trigonal PdRhIr (P-3m1), neutral Rh vacancy (VRh), supercell size: 54 atoms, reference: pure elements | r2SCAN (remark: doubtful) | formation enthalpy: 1.78 eV
tetragonal PtCa2SrBa (P4/mmm), neutral B interstitial (B_i), supercell size: 30 atoms, reference: pure elements | r2SCAN | formation enthalpy: 1.41 eV
triclinic Cd3Pb3S5Se (P1), neutral native Se interstitial (Se_i), supercell size: 24 atoms, reference: pure elements | HSE06 | formation enthalpy: 1.48 eV
trigonal Zr3HfN2 (P-3m1), neutral antisite Zr on the Hf sublattice (ZrHf), supercell size: 36 atoms, reference: pure elements | HSE06 (remark: doubtful: it includes the strain energy of another functional's geometry) | formation enthalpy: 0.00 eV
monoclinic Cu2K3RbAs2 (Pm), neutral H interstitial (H_i), supercell size: 32 atoms, reference: pure elements | LDA (remark: doubtful: it includes the strain energy of another functional's geometry) | formation enthalpy: 0.35 eV
trigonal AlAgZr (P31m), neutral antisite Zr on the Al sublattice (ZrAl), supercell size: 27 atoms, reference: pure elements | r2SCAN | formation enthalpy: 2.22 eV
tetragonal AgBaO2 (P4/mmm), neutral Ag vacancy (VAg), supercell size: 32 atoms, reference: pure elements | PBEsol | formation enthalpy: 0.83 eV
tetragonal InPd2Th2 (P4/mbm), neutral antisite Th on the In sublattice (ThIn), supercell size: 30 atoms, reference: pure elements | r2SCAN | formation enthalpy: 1.83 eV
monoclinic Al2Ga2P3As (C2), neutral Al vacancy (VAl), supercell size: 32 atoms, reference: pure elements | PBEsol | formation enthalpy: 4.42 eV
trigonal GeSi3 (P3m1), neutral Ge vacancy (VGe) (site 2 of 2), Ge-rich environment, 32 atoms per supercell | OFR2 | formation enthalpy: 3.30 eV
tetragonal Cu3PdLa2Ge4 (P-4m2), neutral Ge vacancy (VGe) (site 2 of 3), supercell size: 30 atoms, reference: pure elements | SOGGA (remark: doubtful: it includes the strain energy of another functional's geometry) | formation enthalpy: 1.78 eV
tetragonal AgMg2BaGe (I4mm), neutral Ge vacancy (VGe), supercell size: 25 atoms, reference: pure elements | TPSS (remark: doubtful: it includes the strain energy of another functional's geometry) | formation enthalpy: 1.91 eV
trigonal BiPtBaO6 (P312), neutral H interstitial (H_i), supercell size: 27 atoms, reference: pure elements | HSE06 (remark: doubtful: it includes the strain energy of another functional's geometry) | formation enthalpy: -2.55 eV
trigonal TiHf4Se10 (P-3m1), neutral Se vacancy (VSe) (site 5 of 5), supercell size: 45 atoms, reference: pure elements | PET-MAD-S 1.6+D3(BJ) (machine-learned potential) | formation enthalpy: 3.77 eV
NbTi5Si6 (Immm), neutral C interstitial, 24-atom cell, from the pure elements | PET-MAD-S 1.6 (machine-learned potential) | formation enthalpy: 1.16 eV
trigonal Pd3Pt3Ge2Si (P3), neutral Pt vacancy (VPt), supercell size: 27 atoms, reference: pure elements | OFR2 (remark: doubtful: it includes the strain energy of another functional's geometry) | formation enthalpy: 0.98 eV
tetragonal AuCo2Hf5 (I4/mcm), neutral antisite Hf on the Co sublattice (HfCo), supercell size: 32 atoms, reference: pure elements | SevenNet-l3i5 (machine-learned potential) | formation enthalpy: 2.23 eV
cubic Ni4ZrHf (F-43m), neutral Ni vacancy (VNi), supercell size: 24 atoms, reference: pure elements | rev-vdW-DF2 (remark: doubtful: it includes the strain energy of another functional's geometry) | formation enthalpy: 2.47 eV
hexagonal ZnCaSi (P6_3/mmc), neutral antisite Zn on the Ca sublattice (ZnCa), supercell size: 24 atoms, reference: pure elements | r²SCAN-L (remark: doubtful: it includes the strain energy of another functional's geometry) | formation enthalpy: 2.77 eV
NiCu7 (P2/m), neutral Cu vacancy (site 2 of 5), 32-atom cell, Ni-rich | SevenNet-l3i5 (machine-learned potential) | formation enthalpy: 0.94 eV
K3ZrNb2O9 (P-3m1), neutral N interstitial, 30-atom cell, from the pure elements | HSE06 (remark: doubtful: it includes the strain energy of another functional's geometry) | formation enthalpy: 0.39 eV
cubic ZrScBa2O6 (Fm-3m), neutral native Ba interstitial (Ba_i), supercell size: 30 atoms, reference: pure elements | PBEsol | formation enthalpy: 2.00 eV
tetragonal ZrN (I4/mmm), neutral B interstitial (B_i), in-plane strain: +1.6% biaxial, plane: (001), cell size: 32 atoms, μ_Zr at the Zr-rich limit | PET-MAD-S 1.6 (machine-learned potential) | formation enthalpy: 3.33 eV
MgCd6Se6Te (R3m), neutral Cd vacancy (site 3 of 6), 42-atom cell, from the pure elements | r2SCAN | formation enthalpy: 3.96 eV
CaH2CdO2Cl2 (P3m1), neutral Ca-on-Cd antisite, 32-atom cell, from the pure elements | PBEsol | formation enthalpy: -4.27 eV
La2Sn5 (P2/m), neutral Sn vacancy (site 2 of 6), 28-atom cell, La-rich | PBEsol | formation enthalpy: 0.30 eV
InSb5Te9 (P1), neutral Sb-on-Te antisite (site 5 of 9), 30-atom cell, from the pure elements | r²SCAN+D3(BJ) | formation enthalpy: 0.98 eV
monoclinic Al3In5Sb8 (Pm), neutral In vacancy (VIn) (site 4 of 5), supercell size: 32 atoms, reference: pure elements | HSE06 (remark: doubtful: it includes the strain energy of another functional's geometry) | formation enthalpy: 3.26 eV
In3Al5P6Sb2 (Cm), neutral P vacancy (site 1 of 6), 48-atom cell, from the pure elements | r2SCAN | formation enthalpy: 4.46 eV
Si6C5Ge (Pm), neutral C vacancy (site 4 of 5), 24-atom cell, from the pure elements | SevenNet-l3i5 (machine-learned potential) | formation enthalpy: 2.51 eV
monoclinic Al2Si2O7 (P2_1/c), neutral O vacancy (VO) (site 3 of 4), supercell size: 44 atoms, reference: pure elements | r²SCAN+D4 (remark: doubtful: it includes the strain energy of another functional's geometry) | formation enthalpy: 5.72 eV
monoclinic Zn11Y3 (C2/m), neutral native Y interstitial (Y_i), Y-rich environment, 28 atoms per supercell | BLYP (remark: doubtful: it includes the strain energy of another functional's geometry) | formation enthalpy: 2.53 eV